Relaxed structures from a DFT study of these cases:
- a 2-atom Fe cluster on TiN(111), with a full layer of F in the places of the next N
- a single Fe adatom on TiN(111), with a full layer of F in the places of the next N
- a 3-atom Fe cluster on TiN(111), with a full layer of F in the places of the next N
- a 4-atom Fe cluster on TiN(111), with a full layer of F in the places of the next N
- a 5-atom Fe cluster on TiN(111), with a full layer of F in the places of the next N
- a 6-atom Fe cluster on TiN(111), with a full layer of F in the places of the next N

They can include metastable forms and reference structures, such as a clean host or a free molecule. Learned potentials proposed many of the starting structures, and made any amorphous part.

A slab (F12Fe6N36O12Ti48, net moment 20.2 μB), relaxed in RPBE with the first 48 atoms held:
114
Lattice="10.3475 0 0 -5.1737 8.9612 0 0 0 27.9" pbc="T T F"
O 1.725 0 2
O 6.898 0 2
O -0.862 1.494 2
O 4.311 1.494 2
O 1.725 2.987 2
O 6.898 2.987 2
O -0.862 4.481 2
O 4.311 4.481 2
O -3.449 5.974 2
O 1.725 5.974 2
O -0.862 7.468 2
O 4.311 7.468 2
Ti 3.449 0 2.95
Ti 8.623 0 2.95
Ti 0.862 1.494 2.95
Ti 6.036 1.494 2.95
Ti -1.725 2.987 2.95
Ti 3.449 2.987 2.95
Ti 0.862 4.481 2.95
Ti 6.036 4.481 2.95
Ti -1.725 5.974 2.95
Ti 3.449 5.974 2.95
Ti -4.312 7.468 2.95
Ti 0.862 7.468 2.95
N 0 0 4.17
N 5.174 0 4.17
N 2.587 1.494 4.17
N 7.761 1.494 4.17
N 0 2.987 4.17
N 5.174 2.987 4.17
N -2.587 4.481 4.17
N 2.587 4.481 4.17
N 0 5.974 4.17
N 5.174 5.974 4.17
N -2.587 7.468 4.17
N 2.587 7.468 4.17
Ti 1.725 0 5.389
Ti 6.898 0 5.389
Ti -0.862 1.494 5.389
Ti 4.311 1.494 5.389
Ti 1.725 2.987 5.389
Ti 6.898 2.987 5.389
Ti -0.862 4.481 5.389
Ti 4.311 4.481 5.389
Ti -3.449 5.974 5.389
Ti 1.725 5.974 5.389
Ti -0.862 7.468 5.389
Ti 4.311 7.468 5.389
N 3.449 0 6.668
N 8.626 0 6.658
N 0.861 1.491 6.658
N 6.034 1.497 6.658
N -1.725 2.987 6.668
N 3.452 2.987 6.658
N 0.861 4.483 6.659
N 6.034 4.478 6.658
N -1.722 5.974 6.658
N 3.449 5.974 6.668
N -4.313 7.471 6.659
N 0.861 7.465 6.658
Ti 0 0.001 7.927
Ti 5.186 -0.001 7.922
Ti 2.581 1.504 7.922
Ti 7.755 1.483 7.921
Ti 0.011 2.987 7.924
Ti 5.174 2.988 7.927
Ti -2.593 4.49 7.923
Ti 2.581 4.471 7.923
Ti 0 5.974 7.925
Ti 5.185 5.974 7.923
Ti -2.593 7.458 7.923
Ti 2.58 7.478 7.923
N 6.898 0 9.106
N 1.724 2.987 9.107
N -3.449 5.974 9.107
N 1.713 0 9.18
N -0.856 1.485 9.179
N 4.317 1.503 9.18
N 6.887 2.987 9.179
N -0.857 4.49 9.18
N 4.317 4.471 9.179
N 1.713 5.975 9.18
N -0.858 7.458 9.178
N 4.316 7.478 9.18
Ti 3.448 0 10.269
Ti 8.566 0.003 10.275
Ti 6.066 1.444 10.274
Ti 0.892 1.543 10.276
Ti 3.392 2.988 10.277
Ti 8.622 2.986 10.268
Ti 0.892 4.433 10.277
Ti 6.062 4.532 10.277
Ti -1.782 5.976 10.276
Ti 3.45 5.972 10.271
Ti 6.064 7.417 10.277
Ti 0.888 7.517 10.274
F 10.345 0 11.521
F 5.174 2.986 11.522
F -0.001 5.976 11.521
F 5.155 0.001 11.611
F 2.597 1.479 11.609
F 7.768 1.51 11.617
F -0.018 2.986 11.608
F -2.579 4.465 11.608
F 2.594 4.496 11.609
F 5.157 5.975 11.609
F -2.578 7.483 11.61
F 2.595 7.455 11.605
Fe 7.607 1.343 15.279
Fe 0.058 8.939 15.417
Fe 2.217 7.979 15.603
Fe 6.123 1.352 17.116
Fe 8.27 0.388 17.316
Fe 0.743 7.991 17.454
